Computed values

AsH$_{3}$ adsorbed on the Ir(111)(2×2)-O surface with O in fcc hollows at 1/4 ML (coverage 0.98 per nm², intact) was studied in vdW-DF2, where its shortest interfacial As-Ir bond, adsorbate As to substrate Ir equals 2.49 Å.